Computed values

LaCo2SbN [Cmcm] / r2SCAN / states at the Fermi level per eV per atom of its element (La 5d): 0.21 / states at the Fermi level per eV per atom of its element (La 4f): 0.10 / states at the Fermi level per eV per atom of its element (Co 3d): 0.87 / states at the Fermi level per eV per atom of its element (Sb 5s): 0.025 / states at the Fermi level per eV per atom of its element (Sb 5p): 0.22 / states at the Fermi level per eV per atom of its element (N 2p): 0.20
Hf3CoBi [P21/m] / r2SCAN / formation energy: -0.23 eV/atom